Computed values

Compound & Case & Method & Remark & Shortest bond from adsorbate F to surface Hf [Å] \\
\hline
atomic F adsorbed on fluorinated monoclinic HfO2(001), with 7.6 bridging F per nm² & coverage 0.95 per nm² & r²SCAN+rVV10 & one of several forms of this termination; the surface is metastable, as it has a lower form & 1.92 \\